Calculated properties

crystal & space group & system & functional & remark & result \\
\hline
orthorhombic As2Ge & Pbam & 2D sheet, 1 layer & r2SCAN+D3(BJ) & - & harmonic mean of the directional hole effective masses 0.592 m0 \\
monoclinic AlCuSSe & Cc & - & r2SCAN meta-GGA & - & harmonic mean of the directional hole effective masses 0.607 m0; isotropic shear modulus μ (Hill approximation) 34.67 GPa; VRH-averaged elastic modulus E 90.78 GPa; Poisson's ratio (Voigt–Reuss–Hill average) 0.309; vL (polycrystal) 5.461 km/s; aggregate shear-wave velocity VS 2.870 km/s \\
RbSc2F7 & Cmmm & - & HSE06 hybrid DFT & doubtful & harmonic mean of the directional hole effective masses 4.498 m0 \\
monoclinic O4ScV & P2/c & - & r2SCAN meta-GGA & doubtful & harmonic mean of the directional hole effective masses 1.451 m0 \\
monoclinic Al2NbO8Ta & P2 & - & DFT (PBEsol) & - & harmonic mean of the directional hole effective masses 1.549 m0; isotropic shear modulus μ (Hill approximation) 99.11 GPa; VRH-averaged elastic modulus E 257.9 GPa; maximum zone-centre vibrational frequency of the computational cell 838.9 1/cm; optical transition energy (median) 8.064 eV; Poisson's ratio (Voigt–Reuss–Hill average) 0.301 \\
MgCd2ZnS4 & R3m & - & r2SCAN meta-GGA & - & harmonic mean of the directional hole effective masses 0.508 m0 \\
hexagonal NaSe & P6_3/mmc & - & mTASK & doubtful & harmonic mean of the directional hole effective masses 1.005 m0 \\
monoclinic As2Ca3PS3Y3 & Cm & - & HSE06 hybrid DFT & - & harmonic mean of the directional hole effective masses 0.406 m0; isotropic shear modulus μ (Hill approximation) 46.77 GPa; VRH-averaged elastic modulus E 113.7 GPa; mixing energy relative to CaYAsS and CaYPS in the R3m structure 1.133 meV per atom; Poisson's ratio (Voigt–Reuss–Hill average) 0.216; vL (polycrystal) 5.793 km/s \\
monoclinic Ag2Se3Si & P2_1/c & - & DFT (PBEsol) & - & harmonic mean of the directional hole effective masses 0.915 m0; isotropic shear modulus μ (Hill approximation) 14.37 GPa; VRH-averaged elastic modulus E 38.25 GPa; Poisson's ratio (Voigt–Reuss–Hill average) 0.331; vL (polycrystal) 3.151 km/s \\
tetragonal BrCl5K2S & I4mm & - & MS0 & - & harmonic mean of the directional hole effective masses 1.733 m0; mixing energy relative to K2SCl6 and K2SBr6 in the Fm-3m structure 3.699 meV per atom \\
YFeF6 & Fm-3m & - & HSE06 hybrid DFT & doubtful & harmonic mean of the directional hole effective masses 1.190 m0 \\
tetragonal N2OZr2 & I4/mmm & - & HSE06 hybrid DFT & doubtful & harmonic mean of the directional hole effective masses 0.714 m0 \\